First-principles data

r²SCAN+rVV10 run on Ta2SiTe4 (space group P2_1/c, monoclinic) finished: bulk modulus = 41 GPa
r²SCAN+rVV10 run on Ac2MgSiN4 (space group Pnma, orthorhombic) finished: bulk modulus = 119 GPa
DFT (r2SCAN) run on VCoPo (space group F-43m, cubic) finished: bulk modulus = 74 GPa
DFT (r2SCAN) run on BaNb2O6 (space group P-31m, trigonal) finished: bulk modulus = 93 GPa
DFT (r2SCAN) run on HfTi3C3N (space group R3m) finished: bulk modulus = 261 GPa
DFT (r2SCAN) run on Ta6WN7 (space group P-6, hexagonal) finished: bulk modulus = 367 GPa
DFT (r2SCAN) run on Ni3Ge2Si (space group P21/c) finished: bulk modulus = 158 GPa
DFT (r2SCAN) run on YTi31C32 (space group Pm-3m) finished: bulk modulus = 256 GPa